[DFT (PBEsol)] HfZrW2Mo2 (Imm2): mean atomic volume = 17.9 A^3/atom
[PET-MAD-S 1.6 (machine-learned potential)] Cs2Rb2Cl3Br (P4mm), +1.6% biaxial strain in the (100) plane, other dimensions held: strain-induced change in total energy = 2.103 meV atom⁻¹, average in-plane normal stress (+ tensile, − compressive) = 0.589 GPa